DFT results

Within DFT (r2SCAN), TiGeO4 [P-421m] (with the lattice vectors of HfGeO4) is found to have a hole eff. mass (directional harmonic avg.) of 1.749 m_e.

PbHfO3 [I4/m] was studied in DFT-PBE, where its hole eff. mass (directional harmonic avg.) equals 1.250 m_e.

Within DFT-PBE, STO [Imma] (biaxial ε_∥ = -2.4%, (001) plane) (remark: doubtful) is found to have a hole eff. mass (directional harmonic avg.) of 1.473 m_e.

Within DFT-PBE, ordered Ge0.375Si0.625 [C2/c] is found to have a hole eff. mass (directional harmonic avg.) of 0.161 m_e.

An atomically thin sheet of germanium selenide was studied in revTPSS, where its hole eff. mass (directional harmonic avg.) equals 0.114 m_e.

Within DFT (LDA), PbCd4S4Se [I-4m2] (remark: doubtful) is found to have a hole eff. mass (directional harmonic avg.) of 1.424 m_e.

Within rev-vdW-DF2, Na4Br3Cl [Pm-3m] is found to have a hole eff. mass (directional harmonic avg.) of 1.034 m_e.

cesium silver indium chloride [Fm-3m] (with the lattice vectors of Cs2AgInBr6) was studied in PBE+D3(BJ) (remark: doubtful), where its hole eff. mass (directional harmonic avg.) equals 0.846 m_e.

Within GFN1-xTB (tight binding), ordered W0.5Mo0.5Se2 [C2/m] (uniaxial strain ∥ [010]: -4.5%, transverse dimensions constant) is found to have a hole eff. mass (directional harmonic avg.) of 0.586 m_e, a strain energy per atom of 21.43 meV per atom and a uniaxial stress σ (positive in tension) of -8.476 GPa.

Within DFT-PBEsol, Sc2InGaO6 [Cm] (biaxial ε_∥ = +2.4%, (001) plane) (remark: doubtful) is found to have a hole eff. mass (directional harmonic avg.) of 2.250 m_e.

Within DFT-PBE, LuScTa2O8 [P2] (remark: doubtful) is found to have a hole eff. mass (directional harmonic avg.) of 2.551 m_e.

Within PBE+D3, Ga4Al4P7As [P3m1] (under uniaxial strain of -0.5% in the [0001] direction) is found to have a hole eff. mass (directional harmonic avg.) of 0.289 m_e.

Within DFT-PBE, ordered Sn0.5Si0.5O2 [Pmmm] (external pressure of 20 GPa) is found to have a hole eff. mass (directional harmonic avg.) of 1.569 m_e.

Within PBE+D3, SnSi5C6 [P3m1] ((0001) in-plane biaxial strain of +2.4%, no out-of-plane cell relaxation) is found to have a hole eff. mass (directional harmonic avg.) of 0.626 m_e.

BaPb2As2O8 [P1] (+2% biaxial strain in the (010) plane, other dimensions held) was studied in GLLB-SC, where its hole eff. mass (directional harmonic avg.) equals 1.877 m_e.

Within r2SCAN+rVV10, Y2F3Cl3 [P-6m2] (remark: doubtful) is found to have a hole eff. mass (directional harmonic avg.) of 1.093 m_e.

Within RPBE, GeHfO4 [P-421m] is found to have a hole eff. mass (directional harmonic avg.) of 1.971 m_e.

Within DFT-PBE, ScCu2AlO4 [P-3m1] (remark: doubtful) is found to have a hole eff. mass (directional harmonic avg.) of 1.422 m_e.

Within DFT-PBE, cesium monosilicide [I41/acd] (biaxial ε_∥ = +1.5%, (100) plane) is found to have a hole eff. mass (directional harmonic avg.) of 1.183 m_e.

Within DFT (r2SCAN), BaCaF4 [P4/mmm] (+1% biaxial strain in the (001) plane) (remark: doubtful) is found to have a hole eff. mass (directional harmonic avg.) of 2.593 m_e.

An atomically thin sheet of SnBiSbTe4 (+3% in-plane uniaxial strain perpendicular to the shortest lattice vector, other dimensions fixed) was studied in LAK, where its hole eff. mass (directional harmonic avg.) equals 0.360 m_e.

Within DFT (r2SCAN), Rb2AgInCl6 double perovskite (biaxial ε_∥ = -0.5%, (001) plane) (remark: doubtful) is found to have a hole eff. mass (directional harmonic avg.) of 0.677 m_e.

SnGeHf2O8 [Cmm2] (external pressure of 8 GPa) was studied in optB88-vdW, where its hole eff. mass (directional harmonic avg.) equals 1.899 m_e.

ordered GaP0.6As0.4 [R3m] was studied in DFT-PBE, where its hole eff. mass (directional harmonic avg.) equals 0.129 m_e.